Computed values

Q: What does HSE06 ΔSCF on r²SCAN+rVV10 geometries give for a surface Hf atom (bonded to 4 O and 2 F, and to O of the adsorbate; 1.1 Å below the adsorbate-free surface's top heavy atom) beside adsorbed atomic O on fluorinated m-HfO2(001) with 7.6 bridging F/nm² (surface concentration Γ = 0.95 nm⁻²) (remark: its lab check passed, but had no case like this; one of several forms of this termination; the surface is metastable, as it has a lower form; less sure for a transition metal in a compound)?
A: The ΔBE(Hf 4f7/2) vs. the substrate peak is 0.53 eV.